Computed values

According to r²SCAN+SOC, orthorhombic LaIrIn4 (space group Pmma) (remark: doubtful: the average over energy may be far from the value at the Fermi level itself, and can even change the other way) has a near-Fermi-level density of states (DOS, window half-width ≈ 0.4 eV) of 0.399 states/eV per atom.
At the DFT-PBEsol level, neutral Hf_{i} in orthorhombic Hf5Sb3 (space group Fmmm) (32-atom host supercell) shows a near-Fermi-level density of states (DOS, window half-width ≈ 0.4 eV) of 0.573 states/eV per atom.